First-principles data

DFT-r2SCAN gives trigonal Ba$_3$SrNb$_2$O$_9$ (barium strontium niobium oxide) [No. 164] (+2.4% biaxial strain parallel to (0001), zero out-of-plane strain) a mean NN distance of 2.188 angstrom, a min. Nb–1NN distance of 1.898 angstrom and a longest Nb–neighbour distance in the first coordination sphere of 1.898 angstrom. HISS predicts that orthorhombic CdHg$_2$S$_3$ (cadmium mercury sulfide) [No. 44] has a computed direct gap E$_g$,dir of 1.331 eV.